Calculated properties

Calculations on AlB [R3̄m] with HSE03 yield a density of states within about 0.2 eV of the Fermi energy of 0.182 states/eV per atom and a Fermi velocity averaged over the Fermi surface of 13.87 10⁵ m/s. With DFT-PBEsol, we obtain for Ti3Mn2Fe [P4/mmm] (+3% biaxial strain in the (001) plane) a density of states within about 0.2 eV of the Fermi energy of 0.813 states/eV per atom, a spin polarisation near the Fermi level of -43.96 %, a largest local spin magnetic moment μ_spin of 0.861 μB, an E(ε) − E(0) of 25.62 meV per atom and a mean biaxial stress (tension positive) of 10.48 GPa.